Computed values

ωB97M-V//ωB97X-D3(BJ) gives the gas-phase dissociation Ru(PMe3)⁺ → Ru⁺ + PMe3 (remark: not checked against measurements; an atom's spin-orbit lowering may be too small) a 0 K dissociation energy of 2.85 eV.

ωB97M-V//ωB97X-D3(BJ) predicts that the gas-phase dissociation GeHMe2Cl⁻ → GeHMe2⁻ + Cl (remark: not checked against measurements; the ion is at best metastable; a dipole-bound anion wouldn't show in this basis) has a 0 K dissociation energy of 2.94 eV.

ωB97M-V//ωB97X-D3(BJ) gives the gas-phase dissociation WCl5(OEt)⁻ → WCl5 + OEt⁻ (remark: not checked against measurements; far from the other functionals) a 0 K dissociation energy of 5.03 eV.

ωB97M-V//ωB97X-D3(BJ) gives the gas-phase dissociation SiCl2(NHMe2)⁻ (in loosely held pieces) → SiCl2⁻ + HNMe2 (remark: not checked against measurements) a 0 K dissociation energy of 0.34 eV.

ωB97M-V//ωB97X-D3(BJ) gives the gas-phase dissociation AlMe(O2CH)⁺ → AlMe⁺ + O2CH (remark: not checked against measurements) a 0 K dissociation energy of 5.68 eV.

ωB97M-V//ωB97X-D3(BJ) predicts that the gas-phase dissociation BH3(PMe3)⁺ → BH3⁺ + PMe3 (remark: not checked against measurements) has a 0 K dissociation energy of 4.77 eV.

ωB97M-V//ωB97X-D3(BJ) gives Cl atom loss from gas-phase GaCl2(OH)⁻ to give GaCl(OH)⁻ (remark: not checked against measurements) a 0 K dissociation energy of 2.97 eV.

ωB97M-V//ωB97X-D3(BJ) predicts that the gas-phase dissociation SiCl2(C2H4)⁻ (rearranged) → SiCl(C2H4) + Cl⁻ (remark: not checked against measurements) has a 0 K dissociation energy of 1.62 eV.